DFT results

We ran transition-state theory on ωB97M-V//r2SCAN+rVV10 on the reaction O-H* + HfCl4 → O-HfCl3* + HCl at a full inhibitor layer of butylphosphonic acid (bound by BuPO3H2 + OH* → PC4H10O3* + H2O; 0.7 per nm²) on methylated amorphous SiO₂ with 2.8 Si-CH₃/nm² and 1.4 OH/nm² (model of SiOCH) (1.45 nm² cell, gas at 10 Pa) (remark: not checked against measurements; one patch of a glass that a learned potential made; the slab may have a lower form; with estimated vibrations) and found that its common logarithm of the forward reaction rate coefficient (per second, from the adsorbed state) at 250 °C is -6.5.

When the reaction SiMe3(OMe) → SiMe3* + OMe* (SiMe3(OMe) = methoxytrimethylsilane) on Ru(0001) (clean surface) (1.01 nm² cell, gas at 10 Pa) is calculated with transition-state theory on optB88-vdW//r2SCAN+rVV10 (remark: r2SCAN+rVV10 missed its lab check on sticking probabilities; from a constrained structure, not a true saddle; with estimated vibrations), the common logarithm of the forward reaction rate coefficient (per second, from the adsorbed state) at 250 °C is 4.5.

When the reaction O-H* + Hf(MeCp)2Me(OMe) → O-Hf(MeCp)2(OMe)* + CH4 (Hf(MeCp)2Me(OMe) = methoxo(methyl)bis(methylcyclopentadienyl)hafnium) at a full inhibitor layer of acetylacetone (enol) (bound by Hacac + OH* → C5H7O2* + H2O; 3.3 per nm²) on amorphous HfO2 with 6.7 OH per nm² (1.19 nm² cell, gas at 10 Pa) is calculated with transition-state theory on HSE06-D3(BJ)//r2SCAN+rVV10 (remark: not checked against measurements; a higher saddle may lie on the way; a spectator ligand has slipped on or left its metal; a surface atom is drawn up, over an unknown barrier; an unconfirmed saddle; one patch of a glass that a learned potential made; with estimated vibrations), the common logarithm of the forward reaction rate coefficient (per second, from the adsorbed state) at 250 °C is -16.3.

When the reaction Hf(NMe2)4 → Hf(NMe2)3* + NMe2* (Hf(NMe2)4 = tetrakis(dimethylamido)hafnium) at a full inhibitor layer of acetylacetone (enol) (bound by Hacac → C5H7O2* + ½ H2; 2.7 per nm²), less one molecule per cell, on Cu(111) (clean surface) (1.48 nm² cell, gas at 10 Pa) is calculated with transition-state theory on rev-vdW-DF2//r2SCAN+rVV10 (remark: not checked against measurements; the inhibitors move aside, over an unknown barrier; with estimated vibrations), the common logarithm of the forward reaction rate coefficient (per second, from the adsorbed state) at 250 °C is 1.8.

We ran transition-state theory on rev-vdW-DF2//r2SCAN+rVV10 on the reaction MoO2Cl* + H2 → MoHOCl(OH)* on non-crystalline Ta₂O₅ with 4.7 OH nm⁻², on which O-H* + MoO₂Cl₂ → O-MoO₂Cl* + HCl has taken place (1.27 nm² cell, gas at 10 Pa) (remark: not checked against measurements; one patch of a glass that a learned potential made; the adsorbed and transition states count from slightly different forms of the surface; the precursor's own reaction is doubtful; the reference surface relaxed to a lower form; the slab has a lower form; with estimated vibrations) and found that its common logarithm of the forward reaction rate coefficient (per second, from the adsorbed state) at 250 °C is -4.1.

We ran transition-state theory on optB88-vdW//r2SCAN+rVV10 on the reaction O-[C3H9Si]* + AlMe2(OiPr) → O-AlMe(OiPr)* + [C3H9Si]Me (AlMe2(OiPr) = isopropoxodimethylaluminium) at a full inhibitor layer of (dimethylamino)trimethylsilane (bound by SiMe3(NMe2) + H* → SiC3H9* + C2H7N; 2.7 per nm²) on OH-terminated amorphous Al₂O₃ (7.2 OH nm⁻²) (1.11 nm² cell, gas at 10 Pa) (remark: not checked against measurements; one patch of a glass that a learned potential made; the slab has a lower form; with estimated vibrations) and found that its common logarithm of the forward reaction rate coefficient (per second, from the adsorbed state) at 250 °C is -1.9.

We ran transition-state theory on rev-vdW-DF2//r2SCAN+rVV10 on the reaction MoCl5 → MoCl4* + Cl* at a full inhibitor layer of acetic acid (bound by AcOH + OH* → C2H3O2* + H2O; 5.7 per nm²) on wurtzite CoO(0001) with 5.7 bridging OH per nm² (a model of native cobalt oxide) (1.40 nm² cell, gas at 10 Pa) (remark: not checked against measurements; a higher saddle may lie on the way; from a constrained structure, not a true saddle; its electronic state is in doubt; the adsorbed precursor is ionized, so this holds only at about one per cell; the constraint may raise the top; this method nearly closes the oxide's gap; with estimated vibrations) and found that its common logarithm of the forward reaction rate coefficient (per second, from the adsorbed state) at 400 °C is -9.6.

We ran transition-state theory on rev-vdW-DF2//r2SCAN+rVV10 on the reaction HfCp2Me2 → Hf(C5H5)2Me* + Me* (HfCp2Me2 = bis(cyclopentadienyl)dimethylhafnium) at a full inhibitor layer of aniline (bound by aniline → C6H6N* + ½ H2; 2.0 per nm²) on W(110) (clean surface) (1.48 nm² cell, gas at 10 Pa) (remark: not checked against measurements; from a constrained structure, not a true saddle; with estimated vibrations) and found that its common logarithm of the forward reaction rate coefficient (per second, from the adsorbed state) at 250 °C is -3.7.